First-principles data

[r²SCAN] Rb2Zn2ThSeS4 (space group Cmc2_1): net magnetization = 0.00 μB/atom